DFT results

At the DFT-r2SCAN level, GeNbS4 in C2/m shows a cell volume per atom of 20.6 Å^3/atom.
At the DFT-r2SCAN level, LiCuH$_3$ in Pm-3m, No. 221 shows a magnetization M of 0.00 μB per atom.
At the phonons alone in PBEsol, at 300 K level, ZrBe$_5$ in P6/mmm, No. 191 shows an electron mean free path λ (300 K) of 9.4 nm.
According to DFT-r2SCAN, Li$_4$FeSb$_2$ in P4$_1$22, No. 91 has a m*$_e$ along the lightest axis of 1.29 m_0, an electron effective mass in the heaviest direction of 1.95 m_0, a m*$_{DOS}$,e of 2.10 m_0, an energy separation to the next conduction band at the CBM of 0.00 eV, a smallest vertical gap to the next band up among states near the conduction band edge of 0.00 eV and a splitting between the spin-up and spin-down conduction band minima of 0.00 eV.
At the DFT-HSE06 level, Pb$_2$ZrTiO$_6$ in I4mm, No. 107 shows a theoretical minimum direct band gap of 3.95 eV, a density of 7.93 g/cc and a decomposition energy (negative if stable) of 41 meV per atom.
At the DFT-r2SCAN level, LiCuC$_4$O$_4$ in I-4, No. 82 shows a density of 2.24 g/cc and a cohesive energy of 5.45 eV/atom.
At the r2SCAN+rVV10 level, Lu$_7$Te in Cmcm, No. 63 shows a spin polarization P of the electric current (P < 0 for minority spin) of 0.0 %, a root-mean-square band velocity at E$_F$ of 2.24 10⁵ m/s, a minimum plasma frequency over all directions of 1.27 eV, a ρλ figure of merit of 28.0 10⁻¹⁶ Ω m², a ρλ figure of merit along the optimum axis of 13.2 10⁻¹⁶ Ω m² and a ρλ figure of merit along the least favorable axis of 64.6 10⁻¹⁶ Ω m².
According to phonons alone in r2SCAN, at 300 K, ScSbTe in P4/nmm, No. 129 has an electron MFP at 300 K from r²SCAN of 14.9 nm.
At the DFT-r2SCAN level, ThSi$_2$ in P6/mmm, No. 191 shows a density of 7.82 g/cc, a decomposition energy (negative if stable) of -95 meV per atom, a cohesive energy of 5.71 eV/atom and a density of states at the Fermi energy of 0.42 per eV per atom. As measured, ThSi2 (P6/mmm) has a density of 7.78 g/cm³ (β, hexagonal, theoretical (X-ray) density).
At the DFT-HSE06 level, LaPS in P2$_1$/m, No. 11 shows a theoretical band gap E$_g$ of 0.74 eV.
At the r2SCAN+rVV10 level, NaInAl$_2$Te$_4$ in I422, No. 97 shows a static relative permittivity of 32.7.
At the DFT-HSE06 level, Rb$_2$ZrO$_3$ in Cmc2$_1$, No. 36 shows a theoretical band gap E$_g$ of 5.11 eV.